Computed values

| Crystal | Space group | Functional | ΔEf [eV per atom] | experiment |
|---|---|---|---|---|
| CsBa11Th4Au24Zn8 | P6/mmm, no. 191 | r²SCAN | -0.68 | - |
| In2W2N3 | P-6m2, no. 187 | r2SCAN+rVV10 | -0.42 | - |
| chalcopyrite CdSiAs2 | - | SCAN | -0.17 | formation enthalpy = -74.5 kJ/mol |
| ZnPt2Ru3O12 | P-421m, no. 113 | r²SCAN | -1.00 | - |